Computed values

- tetragonal SrTiO3 (space group I4/mcm), Ag on Ti's site, charge -2, spin 1/2, about Ci symmetry, nucleus: O with 1 Ti at 1.76 Å, 1 Ag at 2.24 Å and 3 Sr at 2.50 to 3.01 Å, 2.24 Å from the atom with the most spin, mean of 2 alike: r²SCAN on HSE06 geometries (remark: some of the distortion may be the host's own) eQV_zz/h at the ¹⁷O nucleus -1.07 MHz, net spin within the atom's Voronoi cell 0.011 electrons
- monoclinic zirconium dioxide (space group P2₁/c), Zr-site Si adjacent to O-site N (SiZr–NO), charge 0, spin 1/2, on the O site with 4 Zr at a mean 2.21 Å, about C1 symmetry, nucleus: O with 3 Zr at 2.04 to 2.12 Å, 2.64 Å from the atom with the most spin: r²SCAN on HSE06 geometries (remark: this charge is never the stable one) eQV_zz/h at the ¹⁷O nucleus -1.23 MHz, net spin within the atom's Voronoi cell 0.011 electrons
- rutile titanium dioxide (space group P4₂/mnm), Ti-site Os (OsTi), charge -1, spin 1/2, about C2h symmetry, nucleus: O with 3 Ti at 1.92 to 2.03 Å, 4.09 Å from the atom with the most spin, mean of 4 alike: DD-PBE0 on HSE06 geometries (remark: the sign means little, as η is near 1) eQV_zz/h at the ¹⁷O nucleus 1.44 MHz
- rutile germania (space group P4₂/mnm), Ge-site Au (AuGe), charge -1, spin 1, about D2h symmetry, nucleus: O with 3 Ge at 1.85 to 1.90 Å, 4.39 Å from the atom with the most spin, mean of 2 alike: r²SCAN on HSE06 geometries eQV_zz/h at the ¹⁷O nucleus 7.53 MHz, net spin within the atom's Voronoi cell 0.014 electrons
- ferroelectric orthorhombic hafnia, O vacancy defect adjacent to Hf-site Ti (VO–TiHf), charge -1, spin 1/2, on the O site with 4 Hf at a mean 2.18 Å, about C1 symmetry, nucleus: O with 1 Ti at 1.99 Å and 2 Hf at 2.06 to 2.10 Å, 1.99 Å from the atom with the most spin: r²SCAN on HSE06 geometries (remark: the electron may be partly the host's own) eQV_zz/h at the ¹⁷O nucleus 1.56 MHz, net spin within the atom's Voronoi cell -0.002 electrons
- wurtzite ZnO (space group P63mc), N on O's site next to interstitial Li, charge +1, spin 1/2, about Cs symmetry, nucleus: O with 4 Zn at 1.94 to 2.01 Å, 3.24 Å from the atom with the most spin, mean of 2 alike: r²SCAN on HSE06 geometries eQV_zz/h at the ¹⁷O nucleus -0.69 MHz, net spin within the atom's Voronoi cell 0.036 electrons
- sinoite (disilicon dinitride oxide), Si-site P adjacent to Si-site B (PSi–BSi), charge +1, spin 1/2, about C1 symmetry, nucleus: O with 1 B at 1.43 Å and 1 Si at 1.62 Å, 2.47 Å from the atom with the most spin: r²SCAN on HSE06 geometries (remark: not fully relaxed) eQV_zz/h at the ¹⁷O nucleus -6.33 MHz, net spin within the atom's Voronoi cell 0.062 electrons
- sapphire (aluminum oxide), Al-site Cd (CdAl), charge 0, spin 1/2, about C1 symmetry, nucleus: O with 3 Al at 1.82 to 1.95 Å and 1 Cd at 2.23 Å, 2.67 Å from the atom with the most spin: PBEsol on HSE06 geometries (remark: the sign means little, as η is near 1) eQV_zz/h at the ¹⁷O nucleus 1.55 MHz
- low quartz (silica), O-site S adjacent to Si-site Hf (SO–HfSi), charge +3, spin 1/2, about C1 symmetry, nucleus: O with 2 Si at 1.59 to 1.64 Å, 3.01 Å from the atom with the most spin: r²SCAN on HSE06 geometries eQV_zz/h at the ¹⁷O nucleus -5.65 MHz, net spin within the atom's Voronoi cell 0.013 electrons
- cubic Y2O3 (space group Ia-3), F on O's site next to a vacancy of O, charge 0, spin 1/2, about C1 symmetry, nucleus: O with 4 Y at 2.22 to 2.32 Å, 4.41 Å from the atom with the most spin: r²SCAN on HSE06 geometries eQV_zz/h at the ¹⁷O nucleus -0.86 MHz, net spin within the atom's Voronoi cell 0.037 electrons
- HZO (space group Pc), Hf-site W adjacent to Zr-site Al (WHf–AlZr), polar orthorhombic phase, Hf and Zr in alternate (001) planes, charge 0, spin 1/2, about C1 symmetry, nucleus: O with 1 W at 2.06 Å, 2 Zr at 2.12 to 2.24 Å, 1 Hf at 2.35 Å and 1 O at 2.37 Å, 2.06 Å from the atom with the most spin: r²SCAN on HSE06 geometries eQV_zz/h at the ¹⁷O nucleus -3.05 MHz, net spin within the atom's Voronoi cell 0.041 electrons
- beta-gallium(III) oxide (space group C2/m), O self-interstitial adjacent to Ga-site Sn (Oᵢ–Sn_{Ga}), charge 0, spin 1/2, on the Ga site with 6 O at a mean 2.00 Å, about C1 symmetry, nucleus: O with 2 Ga at 2.01 to 2.22 Å, 2 O at 2.11 to 2.15 Å and 1 Sn at 2.20 Å, part of the defect and with the most spin: r²SCAN on HSE06 geometries (remark: this charge is never the stable one) eQV_zz/h at the ¹⁷O nucleus -8.61 MHz, net spin within the atom's Voronoi cell 0.611 electrons